DFT results

With HSE06, we obtain for Cu<sub>2</sub>ZnSiSeS<sub>3</sub> [Cm] a calculated least direct gap of 2.28 eV.
Calculations on Mg2Zn3Te5 [C2] with r2SCAN yield an electronic permittivity by r2SCAN of 6.51.
Calculations on α-La<sub>3</sub>Al<sub>11</sub> with r2SCAN yield a bulk modulus of 74 GPa.
Calculations on PrRhIn [P-62m] with r2SCAN (remark: 4f moments left out) yield a magnetic moment of 0.0 μB/atom.
Calculations on Y4ZnGa3 [Imm2] with r2SCAN yield a root-mean-square Fermi velocity of 3.44 10⁵ m/s, a plasma frequency along a of 3.87 eV, a plasma frequency along b of 2.35 eV and a plasma frequency along c of 1.46 eV.
With r2SCAN+rVV10, we obtain for NaLiZnS<sub>2</sub> [P3m1] a volume of 18 Å³/atom.
With Boltzmann equation in the hybrid HSE06, we obtain for chalcopyrite CdGeAs<sub>2</sub> (temperature: 300) a mean width of the phonons, as a share of their frequency, at 300 K by the Boltzmann equation in HSE06 of 1.22 % and a share of the lattice thermal conductivity that is tunnelling between modes at 300 K by the Boltzmann equation in HSE06 of 1.48 %.
Calculations on the (11-20) face of Sc<sub>6</sub>OsBi<sub>2</sub> [P-62m] with r2SCAN yield a surface energy of 1.0 J/m2.
Calculations on Li<sub>4</sub>WO<sub>5</sub> [I4] with r2SCAN yield a magnetic moment of 0.0 μB/atom.
Calculations on Li2UCl6 [P-31m] with HSE06 yield a highest vibration at Γ, without the longitudinal shift, in HSE06 of 300 cm⁻¹, a strength of the strongest infrared line in HSE06 of 1642 km/mol per formula unit, a strength per volume of all the infrared lines in HSE06 of 13.70 km/mol per Å³, a share of the strongest infrared line in the strength of all, in HSE06 of 56 % and a frequency of the strongest infrared line in HSE06 of 169 cm⁻¹.
Calculations on Ba<sub>4</sub>SrO<sub>5</sub> [I4/m] with r2SCAN+rVV10 yield a shear modulus of 41 GPa and a Young's modulus of 105 GPa.
With AMSET (on r2SCAN's bands), we obtain for AgBiOTe [P4/nmm] a mobility of electrons in the photodiode of 249.8 cm²/(V s) and a mobility of holes in the photodiode of 58.5 cm²/(V s).
Calculations on CsBaCoF<sub>6</sub> [F-43m] with r2SCAN+U yield a formation energy of -3.1 eV/atom.
Calculations on PbCu<sub>2</sub>O<sub>2</sub> [C2/c] with r2SCAN+rVV10 yield a shear modulus of 20 GPa and a Young's modulus of 55 GPa.
Calculations on ZrTe5 [Cmcm] with r2SCAN yield a plasma frequency along a of 0.91 eV, a plasma frequency along b of 0.15 eV, a plasma frequency along c of 0.80 eV and a mean plasma frequency within the layers in r2SCAN of 0.856 eV.
Calculations on the (110) face of IrSi [P2<sub>1</sub>3] with r2SCAN yield a surface energy of 1.6 J/m2.
With r2SCAN+rVV10, we obtain for BaCo2N2 [I4/mcm] a density of 5.82 g/cm³, an energy above competing phases of 54 meV/atom, a cohesive energy of 4.76 eV/atom and a states at Fermi level of 0.21 per eV per atom.
With G0W0@r2SCAN, with spin-orbit coupling where it matters, at 300 K, we obtain for Zn<sub>2</sub>Sn<sub>3</sub>O<sub>8</sub> [P4<sub>3</sub>32] a density-of-states mass of the holes by G0W0 of 12.79 mₑ.
Calculations on Pt2InGa [P21/m] with r2SCAN yield a density of 13.04 g/cm³, an energy above competing phases of -16 meV/atom, a cohesive energy of 4.83 eV/atom and a states at Fermi level of 0.24 per eV per atom.
Calculations on Ag<sub>2</sub>CdSiTe<sub>3</sub>Se [P1] with HSE06 yield a calculated band gap of 1.5 eV.
Calculations on Bi3Se2S2 [C2/m] with r2SCAN yield a spin polarisation of the current, negative for the minority spin of 0.00 %, a lowest plasma frequency of any direction of 1.45 eV, a highest plasma frequency of any direction of 4.35 eV, a resistivity times mean free path of 30.1 10⁻¹⁶ Ω m², a resistivity times mean free path, along the best axis of 16.2 10⁻¹⁶ Ω m² and a resistivity times mean free path, along the worst axis of 95.5 10⁻¹⁶ Ω m².
Calculations on the (001) face of Hf<sub>4</sub>ZrC<sub>5</sub> [I4/m] with r2SCAN yield a surface energy of 1.8 J/m2.
With r2SCAN+rVV10, we obtain for CdAlSbSe [Pmn2<sub>1</sub>] a density of 4.95 g/cm³, an energy above competing phases of -12 meV/atom and a cohesive energy of 3.15 eV/atom.
With the Bethe-Salpeter equation (on r2SCAN's bands), we obtain for A-Nd<sub>2</sub>O<sub>3</sub> a binding energy of the lowest singlet exciton by the Bethe-Salpeter equation of 0.563 eV, a height of the lowest singlet exciton above the lowest triplet of 177.9 meV, a best-polarised oscillator strength of the first bright exciton of 1.1 per nm³, a total oscillator strength of the first bright exciton of 0.35 per nm³, a separation of the lowest singlet from the first that isn't dark of 121 meV and a height of the first bright exciton above the lowest singlet of 121 meV.
With AMSET without the carriers' screening of phonons (r2SCAN's bands fitted to HSE06's, with spin-orbit coupling), we obtain for wurtzite CdSe [P6<sub>3</sub>mc] a mobility of holes at 600 K by AMSET of 10 cm²/(V s), a peak power factor with holes at 600 K by AMSET of 8.6 μW/(cm K²), a Seebeck coefficient with 10¹⁹ holes per cm³ at 600 K by AMSET of 417 μV/K, a peak figure of merit with holes at 600 K for an assumed lattice of 0.37, a mobility of holes at 600 K by AMSET along the second-best axis of 10 cm²/(V s) and a rate at which polar phonons scatter holes in the pure crystal at 600 K of 185.6 per ps.
Calculations on MgCd<sub>4</sub>S<sub>5</sub> [I-4] with HSE06 yield a volume of 25 Å³/atom.
With r2SCAN, we obtain for ZrTiN [Cmmm] a volume of 14 Å³/atom.
With r2SCAN, we obtain for ScIr<sub>2</sub>B<sub>2</sub> [I4/mmm] a bulk modulus of 227 GPa.
With r2SCAN, we obtain for ThSi2-type BaGe2 [I41/amd] a formation energy of -0.6 eV/atom.
Calculations on Ag2MgSiTe4 [I-42m] with r2SCAN+rVV10 yield a calculated band gap of 1.0 eV.
With r2SCAN, we obtain for NaCa<sub>4</sub>B<sub>3</sub>N<sub>6</sub> [Im-3m] a magnetic moment of 0.0 μB/atom.
Calculations on MgHg<sub>2</sub>Cd<sub>2</sub>Te<sub>5</sub> [Cm] with r2SCAN yield a shear modulus of 14 GPa and a Young's modulus of 37 GPa.